DFT results

Hf₅Ga₃ (space group P6₃/mcm), neutral vacancy on the hafnium sublattice (V_Hf) (15-fold site), 32-site supercell
functional: LAK
remark: doubtful: the average over energy may be far from the value at the Fermi level itself, and can even change the other way
density of states within about 0.4 eV of the Fermi level: 0.659 states/eV per atom

AgAu11In2Sn2 (space group I4/mmm)
functional: GGA-PBEsol
remark: doubtful: the cell and its end members may not have kept one structure
energy of mixing from Ag6InSn and Au6InSn in the P4/mmm structure: -9.139 meV/atom

ordered Sn₀.₅Si₀.₅O₂ (space group P2₁2₁2)
functional: PBE0@PBE
calculated smallest direct gap: 5.176 eV

delta-HfN, sulfur-on-nitrogen substitution (S_N), 6.25% S doping
functional: GGA-PBE
density of states within about 0.4 eV of the Fermi level: 0.309 states/eV per atom

Ge₄SnSiN₈ (space group Pm)
functional: GGA-PBE
hole mass (harmonic mean over directions): 1.667 m_e
energy of mixing from Ge2SiN4 and Ge2SnN4 in the Pm structure: 32.58 meV/atom

Ge₃C (space group P4̄m2)
functional: GFN1-xTB (tight binding)
volume: 18 Å³/atom

BiAsSb₂S₆ (space group Cm)
functional: r2SCAN+D3(BJ)
remark: doubtful
electron effective mass: 0.38 m_e

Nb₂Cr₂CN (space group P4mm), (110) face, 8.6 Å thin film
functional: optB88-vdW
density of states within about 0.2 eV of the Fermi level: 0.616 states/eV per atom

WZ AlAs, neutral native aluminum interstitial (Alᵢ), 36-site supercell
functional: GGA-PBEsol
remark: doubtful: the result may have an error that comes from the set-up or the analysis
largest shift of a host atom: 2.949 Å

In₂AlPSb₂ (space group Cm), (010) face, 4.4 Å thin film
functional: GGA-PBEsol
surface energy: 0.5 J/m2

BiSb3Se2Te4 (space group Cm)
functional: DFT-LDA
remark: doubtful: it includes the strain energy of another functional's geometry
formation energy: -0.2 eV/atom

MnCoNi₆ (space group P4/mmm)
functional: MEAM (force field)
elastic constant C44: 109.9 GPa